Simulation summary

[DFT-r2SCAN] tetragonal Ag₂Ca₃Pd [No. 123]: optical absorption per unit volume of a small spherical particle in water between 400 and 700 nm = 47 μm²/μm³, optical absorption per unit volume of a small spherical particle in water between 700 and 1350 nm = 4.6 μm²/μm³
[DFT-r2SCAN] cubic Ag₃F₁₂Mg₄ [No. 204]: optical absorption per unit volume of a small spherical particle in water between 400 and 700 nm = 2.4 μm²/μm³, optical absorption per unit volume of a small spherical particle in water between 700 and 1350 nm = 1.2 μm²/μm³
[DFT-r2SCAN] Sr2Pd4InGe3 [P-4m2]: optical absorption per unit volume of a small spherical particle in water between 400 and 700 nm = 37 μm²/μm³, optical absorption per unit volume of a small spherical particle in water between 700 and 1350 nm = 5.0 μm²/μm³
[DFT-r2SCAN] Zn6InGa8 [R-3]: optical absorption per unit volume of a small spherical particle in water between 400 and 700 nm = 4.2 μm²/μm³, optical absorption per unit volume of a small spherical particle in water between 700 and 1350 nm = 1.3 μm²/μm³
[DFT-r2SCAN] La2BC2 [C2/m]: optical absorption per unit volume of a small spherical particle in water between 400 and 700 nm = 12 μm²/μm³, optical absorption per unit volume of a small spherical particle in water between 700 and 1350 nm = 17 μm²/μm³
[DFT-r2SCAN] Hf3NiIr2GaAl2 [Amm2]: optical absorption per unit volume of a small spherical particle in water between 400 and 700 nm = 11 μm²/μm³, optical absorption per unit volume of a small spherical particle in water between 700 and 1350 nm = 3.2 μm²/μm³
[DFT-r2SCAN] ZrAgSn2 [P4/nmm]: optical absorption per unit volume of a small spherical particle in water between 400 and 700 nm = 13 μm²/μm³, optical absorption per unit volume of a small spherical particle in water between 700 and 1350 nm = 4.4 μm²/μm³
[DFT-r2SCAN] tetragonal CaPt₂Si₂ [No. 129]: optical absorption per unit volume of a small spherical particle in water between 400 and 700 nm = 29 μm²/μm³, optical absorption per unit volume of a small spherical particle in water between 700 and 1350 nm = 4.6 μm²/μm³
[DFT-r2SCAN] monoclinic Ag₅AlZn₆ [No. 12]: optical absorption per unit volume of a small spherical particle in water between 400 and 700 nm = 10 μm²/μm³, optical absorption per unit volume of a small spherical particle in water between 700 and 1350 nm = 2.4 μm²/μm³
[DFT-r2SCAN] cubic Ba₄Cu₃O₉Sc [No. 223]: optical absorption per unit volume of a small spherical particle in water between 400 and 700 nm = 6.1 μm²/μm³, optical absorption per unit volume of a small spherical particle in water between 700 and 1350 nm = 19 μm²/μm³
[DFT-r2SCAN] hexagonal P₃PdSr₂Zn₂ [No. 194]: optical absorption per unit volume of a small spherical particle in water between 400 and 700 nm = 7.9 μm²/μm³, optical absorption per unit volume of a small spherical particle in water between 700 and 1350 nm = 7.8 μm²/μm³
[DFT-r2SCAN] La2Ir3PdGa4 [P-4m2]: optical absorption per unit volume of a small spherical particle in water between 400 and 700 nm = 16 μm²/μm³, optical absorption per unit volume of a small spherical particle in water between 700 and 1350 nm = 5.8 μm²/μm³